DFT results

* unsupported (201) nanosheet comprising 8 cationic layers of antipolar Pbca-HfO2, planes indexed using lattice constants 10.0, 5.2, 5.0 Å, after adsorption of 6 H2O on each face of the 74 Å² cell: r2SCAN on r2SCAN+rVV10 geometries (remark: not checked against measurements) energy relative to the bulk monoclinic (P21/c) phase and free H2O at 0 K 7.6 meV per cation, energy of the crystal that it was cut from relative to the bulk monoclinic (P21/c) phase 44.1 meV per cation
* substrate-free Hf0.5Zr0.5O2 film 4 cation layers thick, cut parallel to the (110) plane of the non-polar Pbcn crystal, indices defined for lattice constants 5.0, 5.7, 5.2 Å, hafnium and zirconium occupying alternate planes, double-sided adsorption with 2 H2O per side in a 39 Å² cell: r2SCAN on r2SCAN+rVV10 geometries (remark: not checked against measurements) energy relative to the bulk monoclinic (P21/c) phase and free H2O at 0 K 104.1 meV per cation, energy of the crystal that it was cut from relative to the bulk monoclinic (P21/c) phase 107.5 meV per cation